First-principles data

HSE06 predicts that the Mn interstitial in c-silicon (charge +1, spin 2, about C3v symmetry, nucleus: Si with 4 Si at 2.34 to 2.35 Å, 4.81 Å from the atom with the most spin, mean of 3 alike) has a net unpaired spin inside the atomic Voronoi polyhedron of 0.012 electrons, a net s-electron spin within the atom's projector augmented-wave sphere of 0.002 electrons, a p-projected spin magnetization within the atom's PAW sphere of 0.005 electrons and an integrated d spin density inside the atomic PAW sphere of 0.001 electrons.